[r²SCAN+rVV10] Sr5N2Se2 (C2/m): RMS atomic displacement (Se, a axis, 298 K) = 0.099 Å, rms displacement of Se along the b axis at 298 K = 0.097 Å, square root of the c-axis mean-square displacement (MSD) of Se at 298 K = 0.123 Å
[r2SCAN] KLiS (P4/nmm): square root of the c-axis mean-square displacement (MSD) of K at 298 K = 0.137 Å, √⟨u_⊥c²⟩ of K at 298 K = 0.130 Å, square root of the c-axis mean-square displacement (MSD) of Li at 298 K = 0.133 Å, √⟨u_⊥c²⟩ of Li at 298 K = 0.130 Å, square root of the c-axis mean-square displacement (MSD) of S at 298 K = 0.116 Å, √⟨u_⊥c²⟩ of S at 298 K = 0.103 Å
[r²SCAN+rVV10] C7H3N2NaO6 (P3121): square root of the c-axis mean-square displacement (MSD) of Na at 298 K = 0.131 Å, √⟨u_⊥c²⟩ of Na at 298 K = 0.128 Å, square root of the c-axis mean-square displacement (MSD) of C at 298 K = 0.134 Å, √⟨u_⊥c²⟩ of C at 298 K = 0.131 Å, square root of the c-axis mean-square displacement (MSD) of O at 298 K = 0.182 Å, √⟨u_⊥c²⟩ of O at 298 K = 0.197 Å
[r2SCAN] tetragonal GdYV2O8 (No. 119): square root of the c-axis mean-square displacement (MSD) of O at 298 K = 0.087 Å, √⟨u_⊥c²⟩ of O at 298 K = 0.101 Å
[r2SCAN] orthorhombic BaCO3 (No. 59): RMS atomic displacement (Ba, a axis, 298 K) = 0.119 Å, rms displacement of Ba along the b axis at 298 K = 0.089 Å, square root of the c-axis mean-square displacement (MSD) of Ba at 298 K = 0.095 Å, RMS atomic displacement (C, a axis, 298 K) = 0.113 Å, rms displacement of C along the b axis at 298 K = 0.092 Å, square root of the c-axis mean-square displacement (MSD) of C at 298 K = 0.083 Å
[r2SCAN] triclinic SrZn(OH)4·H2O (No. 2): RMS atomic displacement (O, a axis, 298 K) = 0.130 Å, rms displacement of O along the b axis at 298 K = 0.137 Å, square root of the c-axis mean-square displacement (MSD) of O at 298 K = 0.131 Å, RMS atomic displacement (H, a axis, 298 K) = 0.185 Å, rms displacement of H along the b axis at 298 K = 0.190 Å, square root of the c-axis mean-square displacement (MSD) of H at 298 K = 0.196 Å
[r2SCAN] tetragonal CuScOTe (No. 129): square root of the c-axis mean-square displacement (MSD) of Te at 298 K = 0.094 Å, √⟨u_⊥c²⟩ of Te at 298 K = 0.111 Å
[r2SCAN] KEr(SO4)2 (P21/c): RMS atomic displacement (S, a axis, 298 K) = 0.080 Å, rms displacement of S along the b axis at 298 K = 0.079 Å, square root of the c-axis mean-square displacement (MSD) of S at 298 K = 0.081 Å, RMS atomic displacement (O, a axis, 298 K) = 0.115 Å, rms displacement of O along the b axis at 298 K = 0.105 Å, square root of the c-axis mean-square displacement (MSD) of O at 298 K = 0.116 Å
[r²SCAN+rVV10] Mg2HgCdSe4 (I-42m): square root of the c-axis mean-square displacement (MSD) of Mg at 298 K = 0.133 Å, √⟨u_⊥c²⟩ of Mg at 298 K = 0.133 Å, square root of the c-axis mean-square displacement (MSD) of Hg at 298 K = 0.172 Å, √⟨u_⊥c²⟩ of Hg at 298 K = 0.167 Å, square root of the c-axis mean-square displacement (MSD) of Cd at 298 K = 0.148 Å, √⟨u_⊥c²⟩ of Cd at 298 K = 0.143 Å
[r2SCAN] tetragonal Hf2ZrPt4Sb4 (No. 121): square root of the c-axis mean-square displacement (MSD) of Sb at 298 K = 0.070 Å, √⟨u_⊥c²⟩ of Sb at 298 K = 0.071 Å
[r²SCAN+U] Ba3CoTa2O9 (P-3m1): square root of the c-axis mean-square displacement (MSD) of O at 298 K = 0.083 Å, √⟨u_⊥c²⟩ of O at 298 K = 0.083 Å
[r2SCAN] monoclinic Sr2PrSbO6 (No. 14): RMS atomic displacement (Sb, a axis, 298 K) = 0.056 Å, rms displacement of Sb along the b axis at 298 K = 0.055 Å, square root of the c-axis mean-square displacement (MSD) of Sb at 298 K = 0.055 Å, RMS atomic displacement (O, a axis, 298 K) = 0.094 Å, rms displacement of O along the b axis at 298 K = 0.095 Å, square root of the c-axis mean-square displacement (MSD) of O at 298 K = 0.096 Å
[r²SCAN+U] Co2FeSnO6 (R3): square root of the c-axis mean-square displacement (MSD) of O at 298 K = 0.072 Å, √⟨u_⊥c²⟩ of O at 298 K = 0.066 Å
[r²SCAN+rVV10] rhombohedral Rb4La3CeSe8 (No. 166): square root of the c-axis mean-square displacement (MSD) of Se at 298 K = 0.107 Å, √⟨u_⊥c²⟩ of Se at 298 K = 0.104 Å
[r²SCAN+U] BaLaMnNbO6 (P1): RMS atomic displacement (Ba, a axis, 298 K) = 0.079 Å, rms displacement of Ba along the b axis at 298 K = 0.079 Å, square root of the c-axis mean-square displacement (MSD) of Ba at 298 K = 0.080 Å, RMS atomic displacement (La, a axis, 298 K) = 0.083 Å, rms displacement of La along the b axis at 298 K = 0.086 Å, square root of the c-axis mean-square displacement (MSD) of La at 298 K = 0.087 Å
[r²SCAN+rVV10] rhombohedral CdInSbS (No. 160): square root of the c-axis mean-square displacement (MSD) of S at 298 K = 0.117 Å, √⟨u_⊥c²⟩ of S at 298 K = 0.124 Å
[r2SCAN] orthorhombic SrAl2(PO4)2F2 (No. 19): RMS atomic displacement (F, a axis, 298 K) = 0.087 Å, rms displacement of F along the b axis at 298 K = 0.084 Å, square root of the c-axis mean-square displacement (MSD) of F at 298 K = 0.087 Å
[r²SCAN+U] Mg2FeO4 (Cmmm): RMS atomic displacement (Mg, a axis, 298 K) = 0.074 Å, rms displacement of Mg along the b axis at 298 K = 0.073 Å, square root of the c-axis mean-square displacement (MSD) of Mg at 298 K = 0.064 Å, RMS atomic displacement (Fe, a axis, 298 K) = 0.057 Å, rms displacement of Fe along the b axis at 298 K = 0.051 Å, square root of the c-axis mean-square displacement (MSD) of Fe at 298 K = 0.048 Å
[r²SCAN+rVV10] trigonal CaAg2Te2 (No. 164): square root of the c-axis mean-square displacement (MSD) of Ag at 298 K = 0.151 Å, √⟨u_⊥c²⟩ of Ag at 298 K = 0.171 Å, square root of the c-axis mean-square displacement (MSD) of Ca at 298 K = 0.136 Å, √⟨u_⊥c²⟩ of Ca at 298 K = 0.129 Å, square root of the c-axis mean-square displacement (MSD) of Te at 298 K = 0.117 Å, √⟨u_⊥c²⟩ of Te at 298 K = 0.122 Å
[r²SCAN+rVV10] orthorhombic LaYSe3 (No. 62): RMS atomic displacement (La, a axis, 298 K) = 0.085 Å, rms displacement of La along the b axis at 298 K = 0.074 Å, square root of the c-axis mean-square displacement (MSD) of La at 298 K = 0.092 Å, RMS atomic displacement (Y, a axis, 298 K) = 0.100 Å, rms displacement of Y along the b axis at 298 K = 0.081 Å, square root of the c-axis mean-square displacement (MSD) of Y at 298 K = 0.088 Å
[r2SCAN] tetragonal Sr2GeO4 (No. 139): square root of the c-axis mean-square displacement (MSD) of Sr at 298 K = 0.064 Å, √⟨u_⊥c²⟩ of Sr at 298 K = 0.074 Å, square root of the c-axis mean-square displacement (MSD) of Ge at 298 K = 0.056 Å, √⟨u_⊥c²⟩ of Ge at 298 K = 0.054 Å, square root of the c-axis mean-square displacement (MSD) of O at 298 K = 0.077 Å, √⟨u_⊥c²⟩ of O at 298 K = 0.079 Å
[r2SCAN] Mn2GeS4 (Pnma): RMS atomic displacement (Mn, a axis, 298 K) = 0.115 Å, rms displacement of Mn along the b axis at 298 K = 0.115 Å, square root of the c-axis mean-square displacement (MSD) of Mn at 298 K = 0.111 Å, RMS atomic displacement (Ge, a axis, 298 K) = 0.093 Å, rms displacement of Ge along the b axis at 298 K = 0.095 Å, square root of the c-axis mean-square displacement (MSD) of Ge at 298 K = 0.078 Å
[r2SCAN] orthorhombic K2CdO2 (No. 60): RMS atomic displacement (K, a axis, 298 K) = 0.135 Å, rms displacement of K along the b axis at 298 K = 0.139 Å, square root of the c-axis mean-square displacement (MSD) of K at 298 K = 0.145 Å, RMS atomic displacement (Cd, a axis, 298 K) = 0.130 Å, rms displacement of Cd along the b axis at 298 K = 0.109 Å, square root of the c-axis mean-square displacement (MSD) of Cd at 298 K = 0.088 Å
[r²SCAN+rVV10] monoclinic KPrSiS4 (No. 4): RMS atomic displacement (Si, a axis, 298 K) = 0.098 Å, rms displacement of Si along the b axis at 298 K = 0.103 Å, square root of the c-axis mean-square displacement (MSD) of Si at 298 K = 0.107 Å, RMS atomic displacement (S, a axis, 298 K) = 0.115 Å, rms displacement of S along the b axis at 298 K = 0.127 Å, square root of the c-axis mean-square displacement (MSD) of S at 298 K = 0.114 Å